Simulation summary

We ran a dielectric-dependent hybrid+SOC on the CaSnO3/AgNbO3 interface grown on KTaO3(001) (remark: this method failed a lab check: barrier for electrons) and found that its conduction band lineup (second layer measured from the first layer) is -1.08 eV.
We ran HSE06+SOC on the InGaAs (56.25% In)/In0.375Al0.625As0.75P0.25 interface grown on InP(001) and found that its conduction band lineup (second layer measured from the first layer) is 0.814 eV, its valence band lineup (first layer measured from the second layer) is 0.336 eV, its computed band gap of the first layer is 0.601 eV and its computed band gap of the second layer is 1.75 eV.